DFT results

PET-OMat-S (machine-learned potential) run on monoclinic CdHgBi2As2 in Pm, monoclinic finished: shear modulus (Hill average) = 10.81 GPa, Young's modulus (Hill average) = 29.19 GPa, Poisson's ratio (Hill average) = 0.350, longitudinal speed of sound in a polycrystal = 2.341 km/s, transverse speed of sound in a polycrystal = 1.125 km/s, elastic Debye temperature = 123.2 K
TM run on cubic PtPdCu2 in Fm-3m, cubic finished: formation energy = -0.11 eV per atom
rev-vdW-DF2 run on WMoRuPt in Ama2 finished: calculated band gap = 0.00 eV
SevenNet-l3i5+D3(BJ) (machine-learned potential) run on monoclinic Cd2Sn2As2BiSb in C2, monoclinic finished: lowest optical phonon at the zone centre (negative if imaginary) = 29.51 cm⁻¹
DD-RSH-CAM+SOC run on rhombohedral barium hexafluorostannate in R-3m, rhombohedral, +2% [11-20] uniaxial strain, lateral dimensions fixed finished: calculated band gap = 11.86 eV
DFT-HSE06 run on hexagonal BaLaZn4 in P6/mmm, hexagonal (remark: without LO-TO splitting) finished: highest zone-center phonon = 151 cm⁻¹
DFT-PBEsol run on tetragonal Ti2RuZn in P4/mmm, tetragonal finished: elastic constant C13 = 128.5 GPa, elastic constant C33 = 202.7 GPa, elastic constant C44 = 85.92 GPa, Drude plasma energy (mean over directions) = 3.139 eV, Drude plasma energy (in the basal plane) = 3.045 eV, Drude plasma energy (along c) = 3.318 eV
r2SCAN+rVV10 run on orthorhombic distrontium cuprate in Immm, orthorhombic, uniaxial [001] strain of -2% finished: density of states within about 0.2 eV of the Fermi level = 0.109 states/eV per atom, energy relative to the unstrained cell = 3.697 meV/atom, uniaxial stress, positive in tension = -4.266 GPa
r2SCAN+D3(BJ) run on Sr2H3Br in P-3m1 finished: static dielectric constant = 10.1
DFT-r2SCAN run on Ta2NiIrPt2Zn2 in C222, -0.8% biaxial strain in the (001) plane finished: volume = 14.5 Å³ per atom
DFT-PBEsol run on tetragonal Ir2Si in I4/mmm, tetragonal, cell parameters taken from Pt2Si finished: lowest optical phonon at the zone centre (negative if imaginary) = 107.4 cm⁻¹
DFT-HSE06 run on Cd2Zn3S2Te3 in R3m finished: calculated smallest direct gap = 0.943 eV
HSE12s run on rhombohedral Y2TeSe in R3m, rhombohedral, uniaxial [11-20] strain of -1.5% finished: density of states within about 0.2 eV of the Fermi level = 0.121 states/eV per atom, energy relative to the unstrained cell = 1.719 meV/atom, uniaxial stress, positive in tension = -1.408 GPa
PET-MAD-S 1.6 (machine-learned potential) run on tetragonal TaAgGa in P4/nmm, tetragonal finished: volume = 17.1 Å³ per atom
DFT (LDA) run on trigonal YSc4InN6 in P-3m1, trigonal (remark: doubtful: the gap is so narrow that the bands may be inverted) finished: hole mass (harmonic mean over directions) = 0.387 m_e
HSE06+D3 run on TiAs2O6F2 in P-3 finished: density = 3.512 g/cm³, mean distance to the nearest neighbour = 1.694 Å, lattice constant a = 5.201 Å, lattice constant c = 6.695 Å, mean distance from the As site to its 4 nearest neighbours = 1.672 Å